Computed values

Formula	Symmetry	System	Functional	Remark	Threshold Xe ion energy for any lasting displacement damage [eV]	Minimum incident electron energy to transfer the threshold displacement energy (any surviving defect) [keV]
InGaZnO4	-	recoiling O atom, layered, Ga/Zn-ordered structure, axes b < a < c, bonded to 2 Ga and 2 Zn, 182-atom cell at 0 K, kicked about 3° off the line of one of its bonds, towards that neighbour, 3° from pointing at a bonded neighbour, 82° from the c axis, on a line that passes 0.1 Å from the Ga atom 1.9 Å ahead	r2SCAN molecular dynamics	this method missed its lab check in oxides; may be off, as a trajectory didn't conserve energy well; from the kinematics of one head-on collision with a free atom	88.3	207
AlSb	F-43m	recoiling Sb atom, bonded to 4 Al, 144-atom cell at 0 K, kicked along [0.17 -1 0.01], 48° from pointing at a bonded neighbour, on a line that passes 1.8 Å from the Al atom 4.8 Å ahead	r2SCAN molecular dynamics	not checked against measurements; from the kinematics of one head-on collision with a free atom	13.7	508